{"compound": "La3Y5ScGa6", "space_group": "F222", "method": "PBEsol", "density of states within about 0.4 eV of the Fermi energy [states/eV per atom]": 1.007, "mixing energy relative to LaSc2Ga2 and LaY2Ga2 in the I4/mmm structure [meV per atom]": 5.385}
{"compound": "HfRhSn", "space_group": "P-62c", "system": "neutral O interstitial, 36-atom cell", "method": "SCAN", "density of states within about 0.4 eV of the Fermi energy [states/eV per atom]": 0.287}
{"compound": "Y5PtZn4(101) slab", "space_group": "P4/mmm", "system": "6.9 Å slab", "method": "r2SCAN", "γ_surf [J/m^2]": 1.31}
{"compound": "WRh3", "space_group": "P63/mmc", "system": "substitutional Mo on the W site (Mo_W), sublattice concentration 1/6", "method": "HSE06", "density of states within about 0.4 eV of the Fermi energy [states/eV per atom]": 0.551}
{"compound": "Zn5S4Se", "space_group": "I-4", "method": "GLLB-SC", "calculated VBM–CBM gap [eV]": 3.22}
{"compound": "double perovskite Ba2YOsO6(110) slab", "system": "5.9 Å slab", "method": "r2SCAN", "remark": "not the ground state", "γ_surf [J/m^2]": 1.51}
{"compound": "Ti5Mn4Cu(101) slab", "space_group": "P4/mmm", "system": "11.6 Å slab", "method": "SOGGA", "remark": "doubtful", "density of states within about 0.2 eV of the Fermi energy [states/eV per atom]": 1.051, "spin polarisation near the Fermi level [%]": -41.03, "highest spin magnetic moment among all atomic sites [Bohr magnetons]": 3.617}
{"compound": "Ba4Ag2Ga", "space_group": "R-3m", "system": "substitutional Pb on the Ag site (Pb_Ag), sublattice concentration 1/8", "method": "PBEsol", "density of states within about 0.4 eV of the Fermi energy [states/eV per atom]": 0.815}